crystal; symmetry; system; theory; remark; result
hydroxylated α-cristobalite SiO2(101) (single silanols, 4.9 OH/nm²); -; "band of the symmetric Si-C stretch of CH3 bonded to Si (mixed with the symmetric Si-O stretch of O bonded to two Si; one mode per cell) at the reacting site before the step O-SiMe3* + MoO2Cl2 → O-MoO2Cl* + SiMe3Cl (earlier: SiMe3(NMe2) binds at O-H and loses NMe2 as HNMe2), 1.6 nm² cell"; r²SCAN+rVV10; "not checked against measurements; less sure, as it couples to atoms that were held"; infrared intensity (per cell, field normal to the surface) 5.8 km/mol
elemental silicon-I; -; pair made of a fluorine interstitial and an arsenic substitutional, net spin 0 μB at charge +2 and 1 μB at charge +1; DD-r²SCAN; "one charge is never the lowest (negative U); the pair isn't bound at some charges; such values missed their lab check"; "emission width at 0 K (electron capture at charge +2) 0.09 eV; emission width at 0 K (hole capture at charge +1) 0.20 eV"
reaction Ru(EtCp)(dmpd)* → Ru(EtCp)* + dmpd* on Ru(10-15); -; dmpd: 2,4-dimethylpentadienyl; r²SCAN+rVV10//rev-vdW-DF2; the same calculation in rev-vdW-DF2 missed its lab check; activation barrier from the adsorbed reactant 0.23 eV
monoclinic zirconium oxide; P2_1/c; pair made of zirconium-site titanium and zirconium-site calcium, in its lowest form at each charge; DD-r²SCAN; not checked against measurements; "relaxation volume (charge -2, Fermi level at the valence band top) 6.4 Å³; relaxation volume (charge -2, Fermi level at the conduction band bottom) 5.7 Å³; slope of the formation energy with tensile biaxial strain in the (001) plane (charge -2, Fermi level at the valence band top) -68 meV/%; slope of the formation energy with tensile strain under uniaxial stress along [100] (charge -2, Fermi level at the valence band top) -109 meV/%"
AlN(10-10), with one OH on each top Al and one H on each top N; -; "band of the N-H stretch of weakly hydrogen-bonded NH bonded to three Al (the higher in wavenumber of 2 such; one mode per cell) at the reacting site after the step O-H* + MoO2Cl2 → O-MoO2Cl* + HCl, 0.9 nm² cell"; DFT-PBEsol; "not checked against measurements; the product may have lower forms; rough, from few k-points"; infrared intensity (per cell, summed over both in-plane directions) 93 km/mol
elementary step CH3CH(CH3)OH* → CH3CH(CH2)OH* + H* on Ir(111) precovered with 1.9 cyclopentadienyl groups per nm²; -; 1.61 nm² cell; harmonic transition-state theory on RPBE//rev-vdW-DF2; "the layer has a lower arrangement that the search missed; may be too fast, as any rise to the separated fragments isn't counted; the reactant is unbound in this method, so this means little"; "log10 of the forward rate constant in s⁻¹ (200 °C) 1.0; log10 of the forward rate constant in s⁻¹ (300 °C) 2.9; log10 of the forward rate constant in s⁻¹ (400 °C) 4.3"
clean monoclinic HfO2(001) surface; -; O atom (bonded to C and Al, and to Hf of the surface) of intact adsorbed AlMe2(OiPr), coverage 0.95 per nm²; HSE06 ΔSCF on r²SCAN+rVV10 geometries; "its lab check passed, but had no case like this; the surface is metastable, as it has a lower form; at best metastable, as a reacted form is lower; a bond of the surface opens"; "core-level O 1s binding energy (from the vacuum level of the adsorbate-free surface, calibrated to one measured line) 537.55 eV; core-level O 1s binding-energy shift (relative to the substrate's own line) 1.50 eV"
amorphous InGaZnO4; -; "In atom (bonded to 5 O; to 6 O without the defect; 2.57 Å from the defect) at an O vacancy holding one H (charge -1; as H on metal; the missing O was bonded to 2 In and 2 Zn; nearest metals Zn at 1.8 Å, Zn at 2.0 Å, In at 2.1 Å, In at 2.6 Å and Zn at 3.8 Å)"; DFT-r2SCAN; "such values missed their lab check, which had only other elements; a learned potential made the glass; it may ionize in a larger cell; metals trap two of the electrons, and in HSE06 such forms are almost never as stable as charge +1"; "quadrupole coupling C_Q of ¹¹⁵In 281 MHz; field-gradient asymmetry η 0.47"
cubic yttrium(III) oxide; -; yttrium-site tin, on the Y site with 6 O neighbours at a mean 2.28 Å, net spin 0 μB at charge +1 and 1 μB at charge 0; DD-r²SCAN; "one charge is never the lowest (negative U); from an extrapolated curve; such values missed their lab check"; "relaxation energy (charge 0, from the geometry of charge +1) 1.16 eV; Huang Rhys factor (charge 0, from the geometry of charge +1) 27"
cubic boron monophosphide; -; boron-site barium; DD-RSH-CAM; "a further charge may be stable; this method missed its lab check"; lowest stable charge -1 e
amorphous In-Zn oxide (In:Zn = 5:1); -; "O atom (bonded to 4 In; 3.32 Å from the defect) at an O vacancy holding one H (charge -1; as H on metal; the missing O was bonded to 3 In; nearest metals In at 1.7 Å, In at 2.0 Å, In at 2.3 Å, In at 2.9 Å and Zn at 3.4 Å)"; DFT-r2SCAN; "such values missed their lab check; a learned potential made the glass; the structure isn't a minimum in HSE06; it may ionize in a larger cell; metals trap two of the electrons, and in HSE06 such forms are almost never as stable as charge +1"; "quadrupole coupling C_Q of ¹⁷O 2.81 MHz; field-gradient asymmetry η 0.61"
Au; Fm-3m; Hf on Au's site; DFT-r2SCAN; -; "Bader charge of Hf 2.00 e; magnetic moment of Hf 0 μB; relaxation volume 2.9 Å³; shortest Hf-Au distance 2.89 Å"